DFT results

We ran B3LYP-D4/C-PCM with 12 explicit outer waters on [Mn(SO₄)₂(H₂O)₄]²⁻(aq) (octahedral, sextet, ligand bound by 2 sulfuryl O; ligand, in any protonation state: sulfate) and found that its mean d(Mn–Osulfuryl) is 2.155 Å, its mean bond length ⟨Mn–Ow⟩ is 2.252 Å, its H-bond count with outer waters (solute as donor) is 5 and its count of accepted hydrogen bonds from outer-sphere water is 12.